Simulation summary

We ran HSE12s on the (100) surface of RbCl3 in P-1 (16.5 Å film) and found that its theoretical minimum direct band gap is 3.726 eV.